DFT results

Compound; System; Method; Mean Bader charge of the Al bonded to it (before the kick) [e]; Mean Bader charge of the F bonded to it (before the kick) [e]; Mean Bader charge of the O bonded to it (before the kick) [e]
F-modified α-Al2O3(0001) (O → 2 F, 7.3 nm⁻², from the bare surface); recoil ejection of AlF from the surface, outward-normal kick to the whole AlF group incl. shared ligands, 2 Al-O, 3 Al-F and 1 F-Al bonds to the surface, Al 1.30 Å below the highest atom, 1.37 nm² cell, 0 K; r²SCAN; 2.51; -0.88; -1.66